Task: estimate the r²SCAN+rVV10 result for neutral Xe in an interstitial position in cubic Y3Fe4Si4 (I-43m, No. 217) (33-atom cell, from the pure elements).
Answer: formation energy 9.15 eV

Task: estimate the DFT-PBEsol result for the neutral In vacancy in hexagonal Ca3InN3 (P6_3/m, No. 176) (28-atom cell, from the pure elements).
Answer: formation energy 3.60 eV

Task: estimate the DFT (LDA) result for neutral H in an interstitial position in trigonal BaSi2 (27-atom cell, Ba-rich) (remark: doubtful: it includes the strain energy of another functional's geometry).
Answer: formation energy -0.32 eV

Q: What does optPBE-vdW give for a neutral Se vacancy (site 2 of 4) in InBi4Se7 (P-3m1) (36-atom cell, from the pure elements) (remark: doubtful: it includes the strain energy of another functional's geometry)?
A: The formation energy is 1.03 eV.

Q: What does DFT (LDA) give for the neutral O vacancy (6-fold site) in monoclinic KH3O2 (P2_1/c, No. 14) (24-atom cell, from the pure elements) (remark: doubtful: it includes the strain energy of another functional's geometry)?
A: The formation energy is 4.66 eV.

Task: estimate the DFT-HSE06 result for the neutral La vacancy in tetragonal LaRh4Ge2 (P4_2/mnm, No. 136) (28-atom cell, from the pure elements) (remark: doubtful: it includes the strain energy of another functional's geometry).
Answer: formation energy 3.99 eV

Q: What does PET-OMAD-S (machine-learned potential) give for a neutral Ba vacancy (next to 11 Ba and 1 La) in Ba8La (I4/mmm) (27-atom cell, La-rich) (remark: doubtful: it relaxed to a cell whose proportions differ from the given one's by over 8%)?
A: The formation energy is 0.99 eV.

Task: estimate the MACE-MPA-0 (machine-learned potential) result for a neutral Na-on-Ag antisite in NaAgF4 (I4/mcm) (24-atom cell, from the pure elements) (remark: doubtful: the cell, or its vacuum, may be too small for this result).
Answer: formation energy -0.28 eV

Q: What does SevenNet-l3i5+D3(BJ) (machine-learned potential) give for the neutral Cd vacancy (site 6 of 6) in monoclinic Cd3ZnS4 (Pm, No. 6) (32-atom cell, from the pure elements)?
A: The formation energy is 3.27 eV.

Task: estimate the DFT-PBEsol result for a neutral Ca-on-Pd antisite (site 1 of 3) in tetragonal Ca2Pd4Ga3Sb (P-4m2, No. 115) (30-atom cell, from the pure elements).
Answer: formation energy 1.79 eV

Task: estimate the DFT (LDA) result for a neutral Ga-on-Zn antisite (8-fold site) in tetragonal Ca2Zn3InGa4 (P-4m2, No. 115) (30-atom cell, from the pure elements) (remark: doubtful: it includes the strain energy of another functional's geometry).
Answer: formation energy -0.17 eV

Task: estimate the PET-MAD-S 1.6 (machine-learned potential) result for the neutral Al vacancy in hexagonal Sr5Ga2Al3Sn (P-6m2, No. 187) (33-atom cell, from the pure elements).
Answer: formation energy 1.67 eV

Q: What does DFT-PBEsol give for a neutral Co-on-Mo antisite (site 1 of 2) in monoclinic MoRuRhCo (Pm, No. 6) (32-atom cell, from the pure elements) (remark: doubtful: the cells may be in different spin or electronic states, so their differences needn't come from the stated change)?
A: The formation energy is 1.52 eV.

Task: estimate the DFT-HSE06 result for a neutral Sn-on-K antisite in cubic K2TaSnO6 (Fm-3m, No. 225) (30-atom cell, from the pure elements) (remark: doubtful: it includes the strain energy of another functional's geometry).
Answer: formation energy -4.61 eV

Task: estimate the PET-OMat-S (machine-learned potential) result for a neutral Au vacancy in ScNi2Au (P4/mmm) (32-atom cell, from the pure elements).
Answer: formation energy 2.34 eV

Q: What does DFT-r2SCAN give for a neutral O interstitial in HfZrGa2 (C2) (32-atom cell, from the pure elements)?
A: The formation energy is -4.04 eV.

Q: What does WC give for the neutral Cu vacancy in rhombohedral Mg4Rh2AuCu (R-3m, No. 166) (32-atom cell, from the pure elements) (remark: doubtful: it includes the strain energy of another functional's geometry)?
A: The formation energy is 0.54 eV.

Q: What does DFT-r2SCAN give for the neutral Sr vacancy (site 1 of 2) in trigonal Sr3HfAl2O9 (P-3m1, No. 164) (45-atom cell, from the pure elements)?
A: The formation energy is 10.14 eV.

Q: What does DFT-PBEsol give for the neutral S vacancy (site 1 of 4) in trigonal Cd3Hg3S4Se2 (P3m1, No. 156) (36-atom cell, from the pure elements)?
A: The formation energy is 1.54 eV.

Task: estimate the r²SCAN+D4 result for the neutral Ga vacancy (site 3 of 4) in rhombohedral Ga4Al2BP7 (R3m, No. 160) (56-atom cell, from the pure elements) (remark: doubtful).
Answer: formation energy 4.48 eV

Task: estimate the DFT-HSE06 result for the neutral In vacancy in rhombohedral InSnI3 (R-3, No. 148) (30-atom cell, from the pure elements) (remark: doubtful: it includes the strain energy of another functional's geometry).
Answer: formation energy 0.95 eV

Task: estimate the DFT-PBEsol result for a neutral V vacancy in V2W3N5 (P-6m2) (40-atom cell, from the pure elements).
Answer: formation energy 3.44 eV

Q: What does DFT-PBEsol give for the neutral Mg vacancy (next to 12 Mg) in hexagonal Mg14CrGa (P-6m2, No. 187) (32-atom cell, from the pure elements)?
A: The formation energy is 0.79 eV.

Task: estimate the DFT-PBEsol result for a neutral O interstitial in BaPdGa (P63/mmc) (24-atom cell, from the pure elements).
Answer: formation energy -3.54 eV

Q: What does r²SCAN+SOC give for the neutral Pd vacancy (8-fold site) in orthorhombic LaPd4Zn (Cmmm, No. 65) (36-atom cell, from the pure elements) (remark: doubtful: it includes the strain energy of another functional's geometry)?
A: The formation energy is 1.73 eV.

Task: estimate the MACE-MPA-0 (machine-learned potential) result for the neutral Hf vacancy in tetragonal HfSn2SiO8 (I-4m2, No. 119) (48-atom cell, from the pure elements).
Answer: formation energy 15.77 eV

Task: estimate the MS1 result for the neutral Ba vacancy in cubic Ba6ZrS8 (Fm-3m, No. 225) (30-atom cell, from the pure elements) (remark: doubtful: it includes the strain energy of another functional's geometry).
Answer: formation energy 7.36 eV

Task: estimate the r²SCAN+rVV10 result for the neutral Hf vacancy in cubic HfRhPdSn (F-43m, No. 216) (32-atom cell, from the pure elements) (remark: doubtful: it includes the strain energy of another functional's geometry).
Answer: formation energy 2.23 eV

Task: estimate the vdW-DF-C09 result for a neutral P interstitial in Al4P3As (Amm2) (32-atom cell, from the pure elements) (remark: doubtful: it includes the strain energy of another functional's geometry).
Answer: formation energy 3.42 eV

Task: estimate the PET-MAD-S 1.6 (machine-learned potential) result for the neutral Te vacancy (site 3 of 3) in monoclinic Mo2Re2S5Te3 (Pm, No. 6) (48-atom cell, from the pure elements) (remark: doubtful: it includes the strain energy of another functional's geometry).
Answer: formation energy 0.54 eV

Q: What does DFT-HSE06 give for a neutral H interstitial in CdZn5S6 (R3) (24-atom cell, from the pure elements) (remark: doubtful: it includes the strain energy of another functional's geometry)?
A: The formation energy is 2.42 eV.

Task: estimate the DFT (LDA) result for a neutral Au-on-Al antisite in rhombohedral MgScAu4Al2 (R-3m, No. 166) (32-atom cell, from the pure elements) (remark: doubtful: it includes the strain energy of another functional's geometry).
Answer: formation energy 0.15 eV